DFT results

r²SCAN run on Mo₅VCu₆AgO₂₄ (P1) finished: volume = 13.9 Å³ per atom
r²SCAN run on Cu₂SrLi₂As₂ (R-3m) finished: volume = 17.8 Å³ per atom
r²SCAN run on CeNi2As2 (P4/nmm) finished: volume = 16.6 Å³ per atom
r²SCAN+rVV10 run on U2NiSb4 (P-4m2) finished: volume = 24.6 Å³ per atom
r²SCAN+U run on Ni₂Ag₂O₅ (Fmmm) finished: volume = 11.0 Å³ per atom
r²SCAN run on Ru₅MoHf₂B₂ (P4/mbm) finished: volume = 13.5 Å³ per atom
r²SCAN+rVV10 run on MoWSe₂S₂ (P3m1) finished: volume = 19.3 Å³ per atom
r²SCAN+U run on NiP2O7 (R-3) finished: volume = 11.6 Å³ per atom
r²SCAN run on SnZn₅Sc₂ (Cmcm) finished: volume = 17.8 Å³ per atom
r²SCAN+U run on Pd₂CuNa₂O₆ (C2/m) finished: volume = 11.7 Å³ per atom
r²SCAN+U run on V₂Mn₃Co₃O₁₆ (P1) finished: volume = 10.0 Å³ per atom
r²SCAN run on In₄PtMg (I4/mcm) finished: volume = 22.1 Å³ per atom
r²SCAN run on AlZnCu₂ (P4/mmm) finished: volume = 12.6 Å³ per atom
r²SCAN+rVV10 run on UScKSe₅ (Cmcm) finished: volume = 26.5 Å³ per atom
r²SCAN+U run on PuScPbO₆ (P-31c) finished: volume = 15.2 Å³ per atom
r²SCAN run on KNaLaBiO5 (P4/nmm) finished: volume = 16.6 Å³ per atom
r²SCAN+U run on Ba6Y2Co4O15 (P2/c) finished: volume = 16.2 Å³ per atom
r²SCAN+U+rVV10 run on CrAgCs₂I₆ (Fm-3m) finished: volume = 38.0 Å³ per atom
r²SCAN run on Ag₃SrBa₂ (P4/mmm) finished: volume = 32.5 Å³ per atom
r²SCAN run on Sr2MgZn2 (Immm) finished: volume = 28.9 Å³ per atom
r²SCAN run on RuFeMn₂ (P4mm) finished: volume = 13.3 Å³ per atom
r²SCAN run on AlFe₄Zr (F-43m) finished: volume = 13.6 Å³ per atom
r²SCAN run on In₃Ag₂Sr (C2/m) finished: volume = 25.1 Å³ per atom
r²SCAN run on BaAu6Si (R-3m) finished: volume = 22.2 Å³ per atom